Simulation summary

Compound & Case & Theory & Remark & ΔG°(25 °C) [kJ mol⁻¹] \\
\hline
the aqueous conversion of [FeCl5(H2O)]²⁻ (octahedral, sextet) to [FeCl5]²⁻ (trigonal bipyramidal, sextet) & balanced by liquid water & PBE0-D3(BJ)/SMD//B3LYP-D4 with no outer waters & not checked against measurements & -18.3 \\